DFT results

Na4Y2ScInSe8 (space group C2/m) / HSE06 / mixing enthalpy with respect to P2/m Na2YScSe4 and P2/m Na2YInSe4: 4.021 meV/atom